formula & theory & remark & E$_{ad}$, free-atom reference (negative for exothermic adsorption) [eV] \\
\hline
single C adatom on clean GaAs(110) & r²SCAN+rVV10 & not checked against measurements; the adatom is metastable, as it's lower once it enters or rearranges the surface & -3.872 \\
single W adatom on the Cu(111) surface whose outermost layer is one-quarter Co & RPBE & the same calculation in r2SCAN+rVV10 missed its lab check on metal adatoms; the adatom is metastable, as it's lower once it enters or rearranges the surface; the added element's arrangement is assumed & -3.956 \\
single boron atom on the (10$\bar{1}$0) face of ruthenium & r²SCAN+rVV10 & not checked against measurements; the slab's magnetism may be an artefact & -6.666 \\
single S adatom on clean GaN(10$\bar{1}$0) & HSE06+D3(BJ)//r²SCAN+rVV10 & not checked against measurements & -3.399 \\
a single W adatom on two layers of pseudomorphic W on Ta(110) & r²SCAN+rVV10 & this method missed its lab check on metal adatoms; the added element's arrangement is assumed & -6.763 \\
a single Fe adatom on W(211) & PBEsol & the same calculation in r2SCAN+rVV10 missed its lab check on metal adatoms & -5.516 \\
single copper atom on the (100) face of niobium & r²SCAN+rVV10 & this method missed its lab check on metal adatoms & -3.906 \\
lone titanium adatom on monolayer MoSe$_{2}$ & r²SCAN+rVV10 & this method missed its lab check on metal adatoms; the program warned about an electronic state & -1.967 \\
single lead atom on the (0001) face of titanium & RPBE & the same calculation in r2SCAN+rVV10 missed its lab check on metal adatoms & -3.540 \\
single nickel atom on the (100) face of silver & RPBE & the same calculation in r2SCAN+rVV10 missed its lab check on metal adatoms & -2.430 \\
single hydrogen atom on the (100) face of platinum & RPBE & not checked against measurements & -2.815 \\
single magnesium atom on the (110) face of aluminum & r²SCAN+rVV10 & this method missed its lab check on metal adatoms & -1.810 \\
a single F adatom on bare NiAl(110) & r²SCAN+rVV10 & not checked against measurements & -4.657 \\
single rhenium atom on the (110) face of rhodium & RPBE & the same calculation in r2SCAN+rVV10 missed its lab check on metal adatoms; the adatom is metastable, as it's lower once it enters or rearranges the surface & -5.617 \\
adsorbed F monomer on ML 1T-PtSe$_{2}$ & r²SCAN+rVV10 & not checked against measurements & -2.050 \\
a single O adatom on bare InAs(110) & r²SCAN+rVV10 & not checked against measurements & -4.094 \\
individual silver atom adsorbed on the (111) surface of gold under an equibiaxial compressive strain of 1.5% & PBEsol & the same calculation in r2SCAN+rVV10 missed its lab check on metal adatoms & -2.353 \\
single zinc atom on the (0001) face of hafnium & RPBE & the same calculation in r2SCAN+rVV10 missed its lab check on metal adatoms; the slab's magnetism may be an artefact & -1.221 \\
single gallium atom on the (0001) face of cobalt & r²SCAN+rVV10 & this method missed its lab check on metal adatoms & -3.453 \\
one Ag adatom on bare α-quartz SiO$_{2}$(0001) with a siloxane-closed (Si–O–Si) termination & PBEsol & the same calculation in r2SCAN+rVV10 missed its lab check on metal adatoms; a lower site may have been missed & -0.041 \\
lone silver adatom on monolayer WS$_{2}$ & HSE06+D3(BJ)//r²SCAN+rVV10 & the same calculation in r2SCAN+rVV10 missed its lab check on metal adatoms & -0.714 \\
adsorbed Ag monomer on ML 1T-HfSe$_{2}$ & HSE06+D3(BJ)//r²SCAN+rVV10 & the same calculation in r2SCAN+rVV10 missed its lab check on metal adatoms; the program warned about an electronic state; may depend on the cell and k-mesh & -1.493 \\
single sulfur atom on the (100) face of iridium & r²SCAN+rVV10 & not checked against measurements & -6.249 \\
single F adatom on clean RuO$_{2}$(110) & RPBE & not checked against measurements; the slab's magnetism may be an artefact & -3.677 \\
a single Ga adatom on monolayer h-BN & rev-vdW-DF2 & the same calculation in r2SCAN+rVV10 missed its lab check on metal adatoms & -0.312 \\
individual aluminum atom adsorbed on the (110) surface of molybdenum under an equibiaxial compressive strain of 1.5% & r²SCAN+rVV10 & this method missed its lab check on metal adatoms & -4.175 \\
a single Cr adatom on bare MgO(100) & PBEsol & the same calculation in r2SCAN+rVV10 missed its lab check on metal adatoms & -0.646 \\
single Zn adatom, θ-TaN(0001) with full NH coverage in place of the next N & RPBE & the same calculation in r2SCAN+rVV10 missed its lab check on metal adatoms; the program warned about an electronic state; an idealized termination & -0.018 \\
single carbon atom on the (110) face of vanadium & PBEsol & not checked against measurements & -9.190 \\
one Na adatom on Cl/Si(100)-(2×1) with Cl–Si–Si–Cl dimers & r²SCAN+rVV10 & this method missed its lab check on metal adatoms; may depend on the cell and k-mesh & -2.379 \\
single fluorine atom on the (0001) face of zirconium & PBEsol & not checked against measurements & -6.777 \\
a single Pb adatom on monolayer WSe2 & r²SCAN+rVV10 & this method missed its lab check on metal adatoms & -0.923 \\